cubic ordered Hf0.25Zr0.75CoPtIn in P-43m, no. 215, spins up-up-down-down by PBEsol -> net magnetization 0.0 μB per atom